First-principles data

We ran rev-vdW-DF2 on Al<sub>3</sub>AsS<sub>2</sub>Se (#8) and found that its volume is 20.8 Å³/atom.

We ran DFT (r2SCAN) on hexagonal BaF<sub>2</sub> (under 8 GPa) and found that its calculated smallest direct gap is 6.664 eV. Measurements on BaF2 (fluorite, Fm-3m) at ambient pressure find a smallest direct gap of 11.0 eV (single crystal, Γ15-Γ1 interband transition, above exciton peak, reflection spectra).